DFT results

We ran an optimally tuned hybrid (PBE-based, with a spin-orbit correction) on NaSbTe2 (R-3m) and found that its theoretical smallest vertical gap minus fundamental gap at the optimally tuned hybrid level is 0.18 eV.